Calculated properties

[DFT-r2SCAN] yttrium at the Σ9 (221)[1-10] symmetric tilt grain boundary in fcc copper, lowest-energy site, one solute atom per 0.77 nm²: smallest Y-Cu spacing around the Y solute = 2.77 Å, Q_Bader(Y solute) = 1.68 e, V_Vor(Y solute) = 16.2 Å^3